DFT results

Task: estimate the optB88-vdW result for a carbon-on-nitrogen substitution (C_N) (site 4 of 4) in Hf5TiN6 (P2/m) (substituted fraction x = 1/12).
Answer: N(E) within ~0.4 eV of E_F 0.326 states/eV per atom

Q: What does HISS give for neutral indium on the magnesium site (In_Mg) (next to 12 Mg) in Mg7In (C2/m) (periodic cell with 32 atoms)?
A: The N(E) within ~0.4 eV of E_F is 0.350 states/eV per atom.

Task: estimate the HSE06 result for a silicon-on-gallium substitution (Si_Ga) (4-fold site) in Y2AgCu4Ga3 (C222) (substituted fraction x = 1/9).
Answer: N(E) within ~0.4 eV of E_F 0.421 states/eV per atom

Task: estimate the r2SCAN result for a potassium-on-strontium substitution (K_Sr) in Sr2Pd6Ge3 (P31m) (substituted fraction x = 1/6).
Answer: N(E) within ~0.4 eV of E_F 0.470 states/eV per atom